Simulation summary

Ni6Zn2Ge, (10-10) slab, about 12 Å thick (on the ordered crystal's own axes), with Pd for the outermost Ni by HISS -> work function 4.68 eV
Cd5ZnS3Se3 [Cm], neutral cadmium vacancy (VCd) (site 4 of 5), 24-atom cell by r2SCAN+rVV10 (remark: doubtful: the moment doesn't fit the electron count, so bands are partly filled on this k-mesh) -> total magnetic moment per cell 1.571 μB, maximum atom-resolved spin moment 0.251 μB
MgRu2Ge2 [P4/mbm], gold-for-ruthenium substitution (AuRu), 1 in 12 by r2SCAN+rVV10 -> energy of substitution 1.45 eV
KScO2 [P63/mmc], (11-20) facet, 8.0 Å film by SG4 (remark: doubtful: it includes the strain energy of another functional's geometry) -> surface energy 0.96 J m-2
Au8CuSn2 [C2/m] by HSEsol -> mean atomic volume 18.1 Å3/atom
Mg2MnSe3 [Imm2], (100) surface, 6.3 Å film by HSE12 (remark: not the ground state) -> computed bandgap energy 3.30 eV
Fe13Ge3 [Pm-3m], Cr substituting for Fe (site 2 of 4), 1 in 26 by r2SCAN meta-GGA (remark: doubtful) -> energy of substitution 0.93 eV
VCrMnGe [F-43m] by DFT (PBEsol) (remark: doubtful) -> elastic Debye temperature θD 498.3 K
spinel ZnGa2O4 [Fd-3m], Ir substituting for Zn, 1 in 4 by WC (remark: doubtful: it includes the strain energy of another functional's geometry) -> energy of substitution 6.34 eV
rock-salt NbC [Fm-3m], S substituting for C, 1 in 27 by r2SCAN+D3(BJ)-ATM (remark: doubtful) -> energy of substitution 0.46 eV
ZnCd2Hg2Se2Te3 [Cm] by revM06 (remark: doubtful: it includes the strain energy of another functional's geometry) -> energy of mixing ΔE_mix (reference states: Cd3Hg2Se2Te3 and Zn3Hg2Se2Te3, both in space group Cm) 1.366 meV per atom
ordered InSe0.75S0.25 [Imm2] by sX-LDA -> computed width of the largest electronic gap close to EF 0.901 eV, computed energy gap between occupied and unoccupied states 0.901 eV
SbSeO, tellurium-for-antimony substitution (TeSb) in a sheet, 1 in 10 by MACE-MPA-0 (machine-learned potential) (remark: doubtful) -> energy of substitution 1.17 eV
La2MnNiO6 [P21/c], (0 1 0) facet, 5.4 Å film by HSEsol (remark: doubtful: it includes the strain energy of another functional's geometry) -> surface energy 1.38 J m-2
potassium tribromide [R-3m] by DFT-LDA -> computed bandgap energy 1.92 eV
La6SbBi5 [C2/m], Sn substituting for Bi (site 1 of 3), 1 in 15 by HSE06 hybrid DFT -> energy of substitution 1.34 eV
MgBi2 [C2/m] by HSE06 hybrid DFT -> density of states N(E) averaged over approximately EF ± 0.4 eV 0.378 states/eV per atom
Ni5AuCu2In4 [P3m1] by AM05 -> density of states N(E) averaged over approximately EF ± 0.4 eV 0.526 states/eV per atom
KNa2P [Pmmn], neutral He interstitial, 32-atom cell, from the pure elements by HSE06 hybrid DFT (remark: doubtful: it includes the strain energy of another functional's geometry) -> E_form 0.31 eV
Ba2O [P4/nmm], (100) surface, 7.6 Å film by r2SCAN+SOC -> work function 2.08 eV
CrZn4Ir4 [Cm] by DFT (PBEsol) -> mean atomic volume 13.5 Å3/atom
Sc3AgIn2 [P-3m1] by PET-OMat-S (machine-learned potential) -> Hill shear modulus 25.49 GPa, Young's modulus E in the Hill approximation 68.20 GPa, elastic stiffness coefficient c11 128.8 GPa, elastic stiffness coefficient c12 49.51 GPa, elastic stiffness coefficient c13 32.48 GPa, elastic stiffness coefficient c33 143.9 GPa
Sc3Ni2Ga [P4/mmm], (110) surface, 6.7 Å film by r2SCAN meta-GGA -> density of states N(E) averaged over approximately EF ± 0.2 eV 0.669 states/eV per atom
Sr2Ir3AuGa4 [C222], lead-for-gallium substitution (PbGa) (site 1 of 3), 1 in 12 by DFT (PBEsol) -> density of states N(E) averaged over approximately EF ± 0.4 eV 0.486 states/eV per atom
FeRhPd [P4/nmm], (1 1 0) facet, 3.8 Å film by PBEsol+SOC (remark: doubtful) -> density of states N(E) averaged over approximately EF ± 0.2 eV 1.545 states/eV per atom
Sc2NS [P63/mmc], neutral antisite nitrogen on the sulfur sublattice (NS), 32-atom cell, from the pure elements by TM (remark: doubtful: it includes the strain energy of another functional's geometry) -> E_form 1.67 eV
Ra2ZnBi2 [Ibam] by HSE06 hybrid DFT (remark: doubtful: it includes the strain energy of another functional's geometry) -> formation enthalpy -0.80 eV atom⁻¹
Co3AgCu2 [P3m1] by PET-OMat-S (machine-learned potential) (remark: without LO-TO splitting) -> maximum zone-center phonon frequency (no LO-TO splitting) 289 cm⁻¹
Fe4TiSi3 [P4/mmm] by r2SCAN meta-GGA -> a-axis lattice constant 3.924 Å, lattice parameter c 5.551 Å
Pb3SSeTe [P21/m], (1 1 0) facet, 7.7 Å film by r2SCAN+rVV10 -> E_vac − E_CBM 3.37 eV
andalusite (Al2SiO5), cadmium-for-aluminum substitution (CdAl) (5-fold site), 1 in 8 by r2SCAN+rVV10 -> energy of substitution 8.23 eV
WFePd6 [P4/mmm], neutral palladium vacancy (VPd) (next to 4 Fe and 8 Pd), 32-atom cell, from the pure elements by DFT (PBEsol) -> E_form 2.02 eV